Calculated properties

Compound  System  Theory  Remark  Result
amorphous oxide with a metal composition of In:Ga:Zn = 1:3:2  13 O atoms (those within 4 Å of the defect) at an O vacancy (charge +2; the missing O was bonded to 3 Ga; nearest metals Ga at 1.9 Å, Ga at 2.1 Å, Ga at 2.4 Å, Ga at 3.3 Å and Ga at 3.3 Å)  DFT (r2SCAN)  not checked against measurements; a learned potential made the glass; includes a lasting rearrangement of the glass; without the cell's charged background, about 0.2 eV higher per unit of positive charge  mean initial-state O 1s binding-energy shift (relative to the same atoms without the defect) 0.02 eV
lutetium-doped GaN, hexagonal BN-like polymorph with planarity enforced, 33.3% cation-site doping  epitaxially strained to the (0001) plane of the wurtzite phase at -2% biaxial strain, single Ga32Lu16N48 SQS  DFT-PBEsol  not checked against measurements  lattice constant a 3.292 Å; lattice constant c 5.454 Å
β-silicon nitride  silver at the silicon position, charge state +1, S = 2, approximately Cs symmetry  DD-PBE0 on HSE06 geometries  the ground state is unsure  net spin on all the Ag atoms 0.62 electrons; net spin on all the N atoms 3.33 electrons; net spin on all the Si atoms 0.04 electrons
HCOOH* dissociation into CHOH* + O* on the Rh(211) surface at an acac coverage of 1.7 nm⁻²  1.78 nm² cell, acac: acetylacetonate  rev-vdW-DF2  -  O-C distance in the transition state (breaking bond) 1.99 Å; magnitude of the transition state's imaginary frequency (rigid slab) 254 cm-1; net Bader charge on the adsorbate in the transition state -0.45 e; zero-point correction to the forward barrier -0.05 eV
amorphous ternary oxide containing gallium and zinc in a mole ratio of 1 to 1  O atom (bonded to 2 Ga and 2 Zn at 1.85 to 2.08 Å), non-defective cell, melt-quench realization 4  r2SCAN with semicore states  such values missed their lab check; a learned potential made the glass  quadrupole coupling C_Q of ¹⁷O 2.07 MHz
single Co adatom on Cu(111) with 0.25 ML Ti substituted into the top layer  -  r2SCAN+rVV10  the adatom is metastable, as it's lower once it enters or rearranges the surface; functionals disagree on its spin; the added element's arrangement is assumed  energy change on exchange with a surface atom -0.907 eV
α-In2Se3-type monolayer GaInTe3 (Te-Ga-Te-In-Te, bottom to top)  AbCaB (6-fold/6-fold, centred middle anion) vs. polar phase with 4-fold metal at bottom, variable cell  DFT (r2SCAN)  not checked against measurements; the gap closes away from the polar form, so it's sensitive to the k-mesh  energy relative to the polar form 497.89 meV per 5-atom cell
amorphous oxide with a metal composition of In:Ga:Zn = 1:3:6  O atom (bonded to 2 In and 2 Zn; 3.72 Å from the defect) at interstitial H (charge -1; as a hydroxyl; nearest metals Zn at 2.2 Å, Zn at 2.4 Å, Ga at 2.4 Å, Zn at 2.7 Å and Zn at 2.8 Å)  DFT (r2SCAN)  such values missed their lab check; a learned potential made the glass; metals trap two of the electrons, and in HSE06 such forms are almost never as stable as charge +1; includes a lasting rearrangement of the glass  quadrupole coupling C_Q of ¹⁷O 1.22 MHz; field-gradient asymmetry η 0.55
amorphous oxide with a metal composition of In:Ga:Zn = 2:1:3  O atom (bonded to 1 In, 1 Ga and 1 Zn; 3.76 Å from the defect) at interstitial H (charge +1; as a hydroxyl; nearest metals Zn at 2.4 Å, In at 2.7 Å, In at 2.7 Å, Zn at 2.9 Å and Zn at 3.0 Å)  LAK on r2SCAN geometries  such values missed their lab check; a learned potential made the glass  quadrupole coupling C_Q of ¹⁷O 4.86 MHz
amorphous In-Ga-Zn oxide (In:Ga:Zn = 1:4:1)  Ga atom (neighbours O at 1.89, 1.93, 1.95, 2.01 and 2.28 Å; H at 1.77 Å; nearest metal Ga at 2.97 Å; 1.77 Å from the defect) at interstitial H (charge -1; as H on metal; nearest metals Ga at 1.8 Å, In at 1.9 Å, Ga at 2.2 Å, Ga at 3.2 Å and Ga at 3.3 Å)  LAK ΔSCF on r2SCAN geometries  not checked against measurements; a learned potential made the glass; usually not the lowest form at this charge; includes a lasting rearrangement of the glass; without the cell's charged background, about 0.2 eV higher per unit of positive charge  core-level Ga 2p binding-energy shift (relative to its element's mean in the defect-free film) -0.29 eV
first transition state in the aqueous cleavage of the Si-H bond of Si(SiH3)3-H (a cluster model of silicon) by HF2⁻  6 further explicit waters, etchant at 1 mol/L, associative path; at this point: Si-F forms  ωB97M-V/SMD//B3LYP-D4  -  Si-H Wiberg bond order (bond to the leaving group) 0.93; intrinsic atomic orbital charge on the central Si 0.24 e; intrinsic atomic orbital charge on the leaving H -0.13 e; Si-F Wiberg bond order (forming bond) 0.17
the aqueous cleavage of the Si-Si bond of SiF3-SiH(SiH3)2 (a cluster model of silicon) by F⁻  3 further explicit waters, etchant at 1 mol/L, associative path  ωB97M-V/SMD//B3LYP-D4  this method missed its lab check; the change with temperature is unreliable  Gibbs energy barrier at 80 °C (largest rise from the reactants or any minimum reached first) 55.5 kJ/mol; log10 of the Eyring rate per bond in s⁻¹ (80 °C, 1 mol/L of etchant) 4.7
single Ti adatom on bare CoSi2(111), ending in a Si-Co-Si trilayer  -  r2SCAN+rVV10  -  distance to the nearest Co atom (at the easiest hop's saddle) 2.10 Å; height above the clean surface's outermost atom (at the easiest hop's saddle) 1.31 Å; Bader charge (at the easiest hop's saddle) 1.18 e; magnitude of its Hirshfeld spin moment (at the easiest hop's saddle) 0.00 μB
cubic indium oxide  titanium at the indium position complexed with an indium-site vacancy, charge -2, on the In site with 6 O at 2.18 Å and the In site with 6 O at 2.13 to 2.23 Å, atom: O with 3 In at 2.04 to 2.13 Å, 2.5 Å from the defect  DFT (r2SCAN)  -  Bader charge of O (ground state) -1.25 e; change in the Bader charge of O (from the perfect crystal) 0.04 e
gaseous YCl3(NMe3)  name: trichloro(trimethylamine)yttrium  ωB97M-V//ωB97X-D3(BJ)  not checked against measurements  vertical ionization energy 10.85 eV; adiabatic ionization energy (the cation is in loosely held pieces) 8.99 eV; adiabatic electron affinity 0.23 eV; anion vertical detachment energy 0.70 eV
V_O with 2 N substituting for 2 adjacent O, near the amorphous Al2O3/amorphous SiO2 interface  distance from interface 1 into the amorphous Al2O3: 0.6 Å  hybrid DFT (HSE06)  one site in one model; shallow levels aren't counted; involves a charge at which two N have bonded as N2 or its anion; the defect moves or rebonds away from this site; includes a wider rearrangement of the stack  stable charge with the Fermi level at the VBM of amorphous Al2O3 3 e; stable charge with the Fermi level at the CBM of amorphous Al2O3 -2 e
Q³ α-cristobalite SiO2(101) surface (4.9 SiOH nm⁻²)  band of the Si-O stretch of OH bonded to Si (mixed with the bend of OH bonded to Si; motion of the slab's own bonds; 9 modes per cell) at the reacting site before the step O-H* + Hf(OMe)4 → O-Hf(OMe)3* + MeOH, lateral cell size 1.6 nm²  DFT-PBEsol  -  mean length of the stretching bonds 1.641 Å
amorphous ternary oxide containing indium and zinc in a mole ratio of 5 to 1  O atom (bonded to 3 In; 3.88 Å from the defect) at an O vacancy holding one H (charge -1; as H on metal; the missing O was bonded to 4 In; nearest metals In at 2.0 Å, In at 2.2 Å, In at 2.3 Å, In at 2.4 Å and Zn at 3.3 Å)  LAK on r2SCAN geometries  such values missed their lab check; a learned potential made the glass; it may ionize in a larger cell; metals trap two of the electrons, and in HSE06 such forms are almost never as stable as charge +1  quadrupole coupling C_Q of ¹⁷O 4.76 MHz
Si3H8* dissociation into SiH3SiH2SiH2* and H* on the Si-terminated (112) surface of tetragonal WSi2 with 8.0 preadsorbed Cl atoms per nm²  simulation cell of 1.24 nm² in the surface plane  optB88-vdW//rev-vdW-DF2  the same calculation in rev-vdW-DF2 missed its lab check on clean surfaces' barriers; the layer has a lower arrangement that the search missed; the surface itself rearranges; counts from the reactant's rearranged layer; the top may be too high, as its layer is in a higher form than the reactant's; may include a further rebuilding of the surface; it binds differently on the clean surface  energy of the transition state less that on the clean surface, both relative to the gas 0.60 eV
homogeneous gas-phase protolytic reaction between HfCl3F and HF producing HfCl2F2 and HCl  -  CCSD(T)//ωB97X-D3(BJ)  the same calculation in ωB97M-V missed its lab check on transition metals' reaction enthalpies  reaction enthalpy at 298 K -21.2 kJ/mol
gaseous Fe(C18H26Si) (C18H26Si has SMILES CC1(C)C=C[C-]([Si](C)(C)[C-]2C=CC(C)(C)C=C2)C=C1)  from the crystal, s.g. P21/c, 4 f.u./primitive cell  rev-vdW-DF2  -  dipole moment 0.96 D; mean Fe-C bond length 2.065 Å
Se-site-doped 2H-MoSe2 (P63/mmc) with an atomic ratio Sb/(Se + Sb) of 2.08% (6.7×10²⁰ cm⁻³)  bulk layered host at its undoped r2SCAN+rVV10 lattice constants, regularly spaced neutral dopants, without spin-orbit effects  LAK on r2SCAN+rVV10 geometries  not checked against measurements  energy of the conduction valley at 0.25 of the way from K to H relative to the band edge (undoped host) 0.172 eV; change on doping in the energy of the conduction valley at 0.25 of the way from K to H relative to the band edge 0.020 eV; depth of the valence valley at K below the valence band edge (undoped host) 0.315 eV; change on doping in the depth of the valence valley at K below the valence band edge -0.092 eV
amorphous ternary oxide containing gallium and zinc in a mole ratio of 1 to 2  H atom (of a hydroxyl; nearest O at 0.993 and 1.67 Å; its O has Ga at 1.88 Å (which has 4 O), Zn at 1.96 Å (4 O)) at interstitial H (charge +1; as a hydroxyl; nearest metals Zn at 2.4 Å, Ga at 2.4 Å, Zn at 2.5 Å, Zn at 2.7 Å and Ga at 2.9 Å)  DFT (r2SCAN)  such values missed their lab check, which had only other elements; a learned potential made the glass  quadrupole coupling C_Q of ²H 0.207 MHz; field-gradient asymmetry η 0.11
antipolar orthorhombic (Pbca) ZrO2 with La on 9.38% of the cation sites and V on 9.38% of the cation sites  stress-free, one quasi-random Zr26La3V3O64 cell  DFT (r2SCAN)  not checked against measurements  shortest edge of the pseudocubic cell 5.087 Å; middle edge of the pseudocubic cell 5.141 Å; longest edge of the pseudocubic cell 5.316 Å